DFT results

When an intermediate of the gas-phase ligand exchange Pt(CH3)2(cod) + SiH2Cl2 → PtH(CH3)(cod) + SiHCl2CH3 (singlet, whose only reacting bonds are the old Pt-C and the new Pt-H; cod: 1,5-cyclooctadiene) is calculated with ωB97M-V//ωB97X-D3(BJ) (remark: not checked against measurements), the relative enthalpy ΔH at 298 K (isolated reactants taken as zero) is -26.4 kJ mol⁻¹. When AlF2(H2O)-OAl(OH)2(H2O) dissolved in water (initial state, bond at the dash not yet attacked) is calculated with ωB97M-V/SMD//B3LYP-D4, the Al-O WBO (bond to leaving group) is 0.43, the IAO charge on the central Al atom is 1.68 e, the IAO charge on the leaving O is -0.90 e, the highest occupied MO energy is -11.103 eV and the energy of the lowest unoccupied molecular orbital (which may be diffuse) is 0.405 eV. We ran HSE06 on a Si vacancy near the interface of nitrided SiO2 on Si(110) (site coordinated to 4 Si in the Si layer, 2.7 Å from interface 1, Fermi level at the top of the Si valence band, with respect to elemental Si) (remark: one site in one model; a nearby site is lower; a lower state of another sort isn't counted; includes a wider rearrangement of the stack; its rebonding leaves an atom further out short of a bond; not converged with the cell's size; not checked against measurements) and found that its defect formation energy in charge state +2 is 2.79 eV and its defect formation energy in charge state +1 is 2.70 eV. When P on Si's site next to P on Si's site in ZrSiO4 in I41/amd (charge 0) is calculated with r²SCAN (remark: such values missed their lab check), the initial-state E_B(defective) − E_B(pristine) for O 1s, averaged over 2 atoms 1.5 Å from the defect center is 0.48 eV, the O 1s E_B(defective) − E_B(pristine) in the initial-state picture for an atom 2.0 Å from the defect centre is -1.47 eV, the O 1s E_B(defective) − E_B(pristine) in the initial-state picture for an atom 2.3 Å from the defect centre is 0.97 eV, the O 1s E_B(defective) − E_B(pristine) in the initial-state picture for an atom 2.6 Å from the defect centre is 0.62 eV, the initial-state E_B(defective) − E_B(pristine) for O 1s, averaged over 2 atoms 2.8 Å from the defect center is 0.79 eV and the O 1s E_B(defective) − E_B(pristine) in the initial-state picture for an atom 3.6 Å from the defect centre is -0.01 eV. When the etch step CF4(g) → CF3 (on 1 Rh) + F (on 3 Rh) (CF4 breaking its C-F bond) on clean Rh(111) (cell area 0.99 nm²) is calculated with rev-vdW-DF2//r²SCAN+rVV10 (remark: not checked against measurements; its electronic state is in doubt; r2SCAN+rVV10's magnetism here may be an artefact), the E_ads of the reactant prior to reaction (more negative = stronger binding) is -0.14 eV and the energy change from the separated reactants to the product is -0.26 eV. When the reaction Ir(hfac)(CO)2* → Ir(CO)2* + hfac* on Ir(211) precovered with 7.7 CO per nm² (1.82 nm² cell, hfac: hexafluoroacetylacetonate) is calculated with harmonic transition-state theory on optB88-vdW//rev-vdW-DF2 (remark: the same calculation in rev-vdW-DF2 missed its lab check on clean surfaces' barriers; only an estimate, as no saddle converged; may be too fast, as any rise to the separated fragments isn't counted), the log10 of the reactive sticking coefficient at 300 °C, neglecting site blocking by the layer is 0.0. When CH3CC on Al/Rh-terminated RhAl(110) with 15.8 preadsorbed Al atoms/nm² (A = 1.01 nm²) is calculated with rev-vdW-DF2 (remark: the surface itself rearranges), the shortest interfacial C–Al bond, adsorbate C to surface Al is 1.96 Å, the max. C-C bond length (adsorbate) is 1.51 Å and the length of the longest C-H bond within the adsorbed species is 1.11 Å. When rearranged fluorinated wurtzite ZnO(10-10) with surface F, after HF adsorption to a coverage of 4.5 nm⁻² (cell area 1.34 nm²) is calculated with r²SCAN+rVV10 (remark: a rebuilt layer, which a real surface needn't reach), the vacuum level shift relative to the unmodified surface, referenced to the electrostatic potential deep in the slab is -0.41 eV. We ran rev-vdW-DF2 on O2 on the bare ruthenium (10-10) surface (molecularly adsorbed at 1.09 per nm²) (remark: the same calculation in r2SCAN+rVV10 missed its lab check; at best metastable, as a reacted form is lower in r2SCAN+rVV10) and found that its E_slab+ads − E_slab − E_ads,free is -2.13 eV. We ran PBEsol on HSE06 geometries on the N_O–Y_Zr center in monoclinic zirconia in P21/c, #14 (charge -1, spin 1/2, on the O site with 4 Zr at a mean 2.21 Å, about C1 symmetry, nucleus: Y with 6 O at 2.15 to 2.34 Å and 1 N at 2.46 Å, part of the defect, 2.46 Å from the atom with the most spin) (remark: this charge is never the stable one) and found that its ∫(ρ↑ − ρ↓) dV over the atom's Voronoi cell is 0.030 electrons. When a gain peak (mostly the Si-O stretch of O bonded to Mg and Si) in the infrared difference spectrum (after less before, reacting groups only, field normal to the surface, 20 cm-1 line width) of the step Mg-O-H* + Hf(NMe2)4 → Mg-O-Hf(NMe2)3* + HNMe2 (earlier: MgCp2 binds at O-H and loses Cp as CpH, then H2O replaces the grafted group's Cp with OH, releasing CpH) on α-cristobalite SiO2(101) with 4.9 single silanols per nm² (1.6 nm² cell) is calculated with r²SCAN+rVV10 (remark: not checked against measurements; other bonds also changed, which the equation doesn't show; the product may have lower forms), the IR intensity increase ΔI per cell, as one line of the same peak height is 120 km/mol. We ran r²SCAN on diffusion of the pair of substitutional S and a vacancy on Al sites along the Σ5 (310)[001] symmetric tilt grain boundary in CsCl-type NiAl (remark: not checked against measurements; the defect's lowest form includes an antisite, and might come apart) and found that its ΔE_seg (reference: same defect in bulk NiAl, negative = segregation favored) is -1.87 eV. We ran LAK on r²SCAN geometries on an O atom (bonded to 4 In at 2.08 to 2.28 Å) in amorphous In-Zn mixed oxide with a molar In-to-Zn ratio of 2:1 (sample 3, generated by quenching, no defect introduced) (remark: such values missed their lab check; a learned potential made the glass) and found that its ¹⁷O quadrupolar coupling constant C_Q is -1.50 MHz. When an O atom (bonded to 4 Zn; 3.53 Å from the defect) at interstitial H (charge -1; as a hydroxyl; nearest metals Zn at 2.3 Å, Zn at 2.5 Å, Zn at 2.5 Å, Zn at 2.6 Å and Ga at 2.9 Å) in amorphous In-Ga-Zn-O (In:Ga:Zn = 1:1:4) is calculated with r²SCAN (remark: not checked against measurements; a learned potential made the glass; it may ionize in a larger cell; metals trap two of the electrons, and in HSE06 such forms are almost never as stable as charge +1; includes a lasting rearrangement of the glass; without the cell's charged background, about 0.2 eV higher per unit of positive charge; with the core hole its sign may differ), the ΔE_B(O 1s, initial state) with respect to the pristine-film O average is 0.08 eV and the initial-state O 1s core-level binding energy shift relative to the same atom in the defect-free structure is 0.17 eV. When a C atom (in a molecule with no bond to the surface; bonded to 3 H and N; one of 6 alike) of intact adsorbed SiH(NMe2)3 on hydroxylated α-Al2O3(0001), with 15.3 bridging OH per nm² (coverage 0.73 per nm²) is calculated with r²SCAN ΔSCF on r²SCAN+rVV10 geometries (remark: its lab check passed, but had no case like this), the C 1s core-level binding energy (CLBE, from the surface's pre-adsorption vacuum level, aligned to one measured peak) is 289.74 eV. When the gas-phase dissociative electron attachment e⁻ + Ru(vtms)(CO)4 → Ru(vtms)(CO)3⁻ (rearranged) + CO (vtms: vinyltrimethylsilane) is calculated with B2GP-PLYP-D3(BJ)//ωB97X-D3(BJ) (remark: not checked against measurements), the thermodynamic threshold (T = 0 K) is -0.51 eV. When Al(hfac)Cl adsorbed on Al/Cu-terminated η2-CuAl(001) (axes b < c < a) (hfac: hexafluoroacetylacetonate) is calculated with optB88-vdW//rev-vdW-DF2 (remark: the same calculation in rev-vdW-DF2 missed its lab check), the formation energy referenced to solid Al and gaseous HCl, H2O, CH4, HF and H2 is 3.42 eV. When a Ga atom (bonded to 4 O at 1.80 to 1.92 Å) in amorphous In-Ga-Zn-O (In:Ga:Zn = 1:2:1) (sample 7, generated by quenching, no defect introduced) is calculated with LAK on r²SCAN geometries (remark: such values missed their lab check; a learned potential made the glass; the sign means little, as η is near 1), the ⁷¹Ga quadrupole coupling C_Q (eQV_zz/h) is -18.4 MHz. When the reaction of NiCl2 with H2O2 to form Ni(OOH)Cl and HCl in the gas phase is calculated with ωB97X-D3(BJ), the ΔS_r(T = 298 K, P = 1 bar) is 3.8 J/(mol K) and the change in zero-point energy on reaction is -10.6 kJ mol⁻¹. When the Cd_Ge defect in alpha-germanium selenide in Pnma, #62 is calculated with DD-RSH-CAM (remark: a charge may not be stable), the ZPL for capture of a valence-band hole (initial charge state -1) is 1.14 eV. We ran r²SCAN on an O atom (bonded to 1 In and 2 Ga; 2.93 Å from the defect) at an O vacancy holding two H (charge +2; as one H on metal and a hydroxyl; the missing O was bonded to 4 In; nearest metals In at 2.1 Å, In at 2.2 Å, In at 2.5 Å, In at 2.6 Å and Ga at 3.6 Å) in amorphous In-Ga mixed oxide with a molar In-to-Ga ratio of 2:1 (remark: such values missed their lab check; a learned potential made the glass) and found that its ¹⁷O quadrupolar coupling constant C_Q is 5.64 MHz and its quadrupolar asymmetry parameter η_Q is 0.22. We ran transition-state theory with Eckart tunneling on r²SCAN-D4//ωB97X-D3(BJ) on the gas-phase reaction of RhCl3 with Si2H6 giving the oxidative-addition product Rh(SiH3)2Cl3 (remark: the same calculation in ωB97M-V missed its lab check on rates; in ωB97M-V at 300 °C it's limited by collisions, so only an upper bound; a ground state's spin is unsure; one step's saddle wasn't found in DFT; needs a change of spin, so may be far slower; overstated, as the saddle lies below the reactants; may be far slower at low pressure; a path in another spin may be far faster) and found that its log10 of the HPL rate coefficient (cm³ molecule⁻¹ s⁻¹) on the triplet PES at 100 °C is -9.5, its log10 of the HPL rate coefficient (cm³ molecule⁻¹ s⁻¹) on the triplet PES at 200 °C is -9.4, its log10 of the HPL rate coefficient (cm³ molecule⁻¹ s⁻¹) on the triplet PES at 300 °C is -9.4 and its log10 of the HPL rate coefficient (cm³ molecule⁻¹ s⁻¹) on the triplet PES at 400 °C is -9.4. When a •C≡Si_3 centre near the polar-face 4H-SiC/SiO2 interface (0.8 Å into the 4H-SiC from interface 2, the C face, (000-1), of 4H-SiC against SiO2, total charge 0, reaction: C-H → bare C + H in a nearby bond) is calculated with HSE06 (remark: one path at one site in one model; this method missed its lab check), the forward activation energy is 3.76 eV, the reverse barrier is 0.22 eV and the reaction energy, ΔE is 3.54 eV. When the gas-phase ion-pair formation e⁻ + GeCl3(hfac) → GeCl3⁺ + hfac⁻ + e⁻ (hfac: hexafluoroacetylacetonato) is calculated with PBE0-D3(BJ)//ωB97X-D3(BJ) (remark: not checked against measurements), the thermodynamic threshold (T = 0 K) is 7.34 eV.